{"compound": "VRh", "space_group": "P2/m, #10", "system": "-1% biaxial strain parallel to (001)", "method": "r²SCAN", "longest center-to-vertex distance in the V coordination polyhedron [Å]": 2.800, "strain component in the direction normal to (001) [%]": 0.795}
{"compound": "V2B3", "space_group": "Cmcm, #63", "system": "+2% [100] uniaxial strain", "method": "r²SCAN", "longest center-to-vertex distance in the V coordination polyhedron [Å]": 2.371, "mean ε_trans [%]": -0.340}
{"compound": "VGa", "space_group": "Cmcm, #63", "system": "-0.75% biaxial strain parallel to (001)", "method": "r²SCAN", "longest center-to-vertex distance in the V coordination polyhedron [Å]": 2.887, "strain component in the direction normal to (001) [%]": 0.757}
{"compound": "VNi", "space_group": "P21/m", "system": "-0.8% uniaxial strain along [010]", "method": "r²SCAN", "longest center-to-vertex distance in the V coordination polyhedron [Å]": 2.777, "mean ε_trans [%]": 0.216}